{"formula": "adsorbed H2O on the Si-terminated (111) surface of CoSi2 at a preadsorbed Si coverage of 16.1 atoms nm⁻²", "case": "lateral cell area: 1.12 nm²", "xc": "rev-vdW-DF2", "adsorbate O–H bond length [Å]": 0.98}
{"formula": "CH3CHOH/W(110) adsorption system", "xc": "rev-vdW-DF2", "adsorbate O–H bond length [Å]": 0.98}